Calculated properties

With PBEsol ΔSCF on r2SCAN+rVV10 geometries, we obtain for a surface Zr atom (bonded to 6 O, and to N of the adsorbate; 1.5 Å below the adsorbate-free surface's top heavy atom; one of 2 alike) beside the adsorbed product of the step O-Zr(NMe2)3* + O3 → O-Zr(NMe2)2(NMeCH2-OOOH)* (earlier: Zr(NMe2)4 binds at O-H and loses NMe2 as HNMe2) on surface-hydroxylated m-ZrO2(-111) (4.5 OH_br/nm²) (adsorbed at a surface density of 0.75 × 10¹⁴ per cm²) (remark: its lab check passed, but had no case like this; its calibration, in a metal, may not carry over; the product may have lower forms; less sure for a transition metal in a compound) a BE(Zr 3d5/2) relative to E_vac of the surface prior to adsorption (single-line experimental calibration) of 185.71 eV.